formula, symmetry, method, index of refraction along b at a wavelength of 589 nm, index of refraction at 589 nm approximately perpendicular to the bc-plane, refractive index at 589 nm at 6° to the c axis
CsKSnS3, "C2/m, monoclinic", r2SCAN+rVV10 shifted to the HSE06 gap, 1.99, 2.10, 2.11